CuMnSnSe₄ (#74) | DFT (r2SCAN) | absolute value of the nuclear quadrupole coupling constant of manganese 5.61 MHz | highest pure quadrupole resonance frequency of manganese 1.67 MHz | electric field gradient Vzz at Sn -2.84 ×10²¹ V/m² | asymmetry parameter η of the Sn EFG tensor 0.34
Au₈GaAl₂ (#12) | DFT (r2SCAN) | absolute value of the nuclear quadrupole coupling constant of aluminum 4.56 MHz | highest pure quadrupole resonance frequency of aluminum 1.24 MHz
PdCuAg₁₄ (#38) | DFT (r2SCAN) | absolute value of the nuclear quadrupole coupling constant of copper 7.40 MHz | highest pure quadrupole resonance frequency of copper 3.75 MHz
Ga₂GeTe (#122) | r2SCAN+rVV10 | absolute value of the nuclear quadrupole coupling constant of germanium 2.73 MHz | highest pure quadrupole resonance frequency of germanium 0.455 MHz | electric field gradient Vzz at Te -2.03 ×10²¹ V/m² | asymmetry parameter η of the Te EFG tensor 0.00